First-principles data

[r2SCAN meta-GGA] L12 Zr3Al: density = 5.95 g/cm³, energy above competing phases = -11 meV/atom, cohesive energy = 5.47 eV/atom, states at Fermi level = 0.68 per eV per atom; vs observed: density 5.971 g/cm³ (X-ray density)
[r2SCAN meta-GGA] orthorhombic MnP2 [Pnnm]: density = 4.77 g/cm³, energy above competing phases = 45 meV/atom, cohesive energy = 3.73 eV/atom, states at Fermi level = 0.31 per eV per atom
[r2SCAN meta-GGA] orthorhombic K3AlBiAs [Pmc21]: density = 3.79 g/cm³, cohesive energy = 2.36 eV/atom
[r2SCAN meta-GGA] orthorhombic ZnAsP [Pna21]: density = 4.44 g/cm³, energy above competing phases = 31 meV/atom, cohesive energy = 2.82 eV/atom
[DFT (PBEsol)] cubic NiAl2 [Fm-3m]: density = 4.19 g/cm³, states at Fermi level = 0.43 per eV per atom
[DFT (PBEsol)] orthorhombic TaPd2 [Immm]: density = 14.28 g/cm³, states at Fermi level = 0.59 per eV per atom
[DFT (PBE)] orthorhombic TaZnAl [Imma]: density = 9.92 g/cm³, energy above competing phases = -52 meV/atom, cohesive energy = 4.47 eV/atom, states at Fermi level = 0.11 per eV per atom
[r2SCAN+rVV10] monoclinic NbVO5 [P21/m]: density = 4.54 g/cm³, energy above competing phases = 64 meV/atom, cohesive energy = 6.38 eV/atom
[r2SCAN+rVV10] Cs2AgInCl6 double perovskite [Fm-3m]: density = 4.11 g/cm³, energy above competing phases = -20 meV/atom, cohesive energy = 3.28 eV/atom
[r2SCAN meta-GGA] orthorhombic LuInGa2O6 [Pna21]: density = 7.33 g/cm³, energy above competing phases = 43 meV/atom, cohesive energy = 5.40 eV/atom
[r2SCAN meta-GGA] chalcopyrite CaGeN2: density = 4.45 g/cm³, cohesive energy = 4.68 eV/atom
[r2SCAN meta-GGA] trigonal Zn2PbAs2 [P-3m1]: density = 7.31 g/cm³, states at Fermi level = 0.05 per eV per atom
[r2SCAN+rVV10] orthorhombic YAlC [Cmcm]: density = 3.98 g/cm³, energy above competing phases = 193 meV/atom, cohesive energy = 5.60 eV/atom, states at Fermi level = 0.20 per eV per atom
[r2SCAN meta-GGA] orthorhombic Na3TaO4 [Pmn21]: density = 4.15 g/cm³, cohesive energy = 5.27 eV/atom
[r2SCAN meta-GGA] orthorhombic AuGaP4 [C2221]: density = 5.31 g/cm³, cohesive energy = 3.47 eV/atom
[r2SCAN+rVV10] rhombohedral Li3AlF6 [R-3m]: density = 2.25 g/cm³, cohesive energy = 4.83 eV/atom